| Crystal | Space group | Functional | Alloy formation enthalpy from the P6̄m2 parent compounds HfZr and HfAl [meV atom⁻¹] |
|---|---|---|---|
| Hf₂ZrAl | Pmm2 | SevenNet-0 (machine-learned potential) | -64.44 |